compound, case, method, remark, change in the electron barrier on polarization switching (pointing away from the electrode minus toward it) [eV]
short-circuited W(110)/Hf0.5Zr0.5O2(001)/W(110) capacitor with a polar Pca2_1 film, "8 cation planes thick, ordered alloy, bcc W strained to fit the film, abrupt single-domain model, polarization counted from cubic fluorite, with 1/2 O added and 1/2 H added for each outermost cation at its top interface, at the top electrode", PBEsol on r²SCAN+rVV10 geometries, the same calculation in r2SCAN+rVV10 missed its lab check; includes any change in the interface's bonding, -0.11
"shorted FeCAP made of (001)-oriented Pca21 Hf0.5Zr0.5O2 and (111)-oriented, nitrogen-terminated TiN electrodes", "8 cation planes thick, ordered alloy, rock-salt TiN strained to fit the film, abrupt single-domain model, polarization counted from cubic fluorite, with 1/2 O added for each outermost cation at its top interface, at the bottom electrode", PBEsol on r²SCAN+rVV10 geometries, the same calculation in r2SCAN+rVV10 missed its lab check; an electrode reconstructed; includes any change in the interface's bonding, -2.00
wurtzite-phase Al0.67Sc0.33N(0001) layer between two molybdenum (110) contacts held at the same potential, "8 cation planes thick, ordered alloy with zigzag chains of the rarer cation, bcc Mo strained to fit the film, abrupt single-domain model, with Al in place of the metal of the electrode's first plane at its top interface, at the top electrode", LDA on r²SCAN+rVV10 geometries, the same calculation in r2SCAN+rVV10 missed its lab check; an electrode reconstructed; includes any change in the interface's bonding, -0.55
Pca2_1 Hf0.5Zr0.5O2(111) ferroelectric capacitor with Pt(111) electrodes under short-circuit boundary conditions, "6 cation planes thick, ordered alloy, fcc Pt strained to fit the film, abrupt single-domain model, polarization counted from cubic fluorite, with Nb in place of all the outermost cations and 1/2 O added for each outermost cation at its top interface, at the top electrode", LDA on r²SCAN+rVV10 geometries, "the same calculation in r2SCAN+rVV10 missed its lab check; an electrode reconstructed; rough, as the potential in the film isn't linear; includes any change in the interface's bonding", 0.03
a shorted capacitor of wurtzite Al0.67Sc0.33N (0001) between Ti-ended TiN(111) electrodes, "8 cation planes thick, ordered alloy with zigzag chains of the rarer cation, rock-salt TiN strained to fit the film, single domain, with Mg in place of all the outermost cations at its top interface, at the bottom electrode", LDA on r²SCAN+rVV10 geometries, the same calculation in r2SCAN+rVV10 missed its lab check; the electrode is strained by up to 5.6%; an interface reacted; includes any change in the interface's bonding, -1.04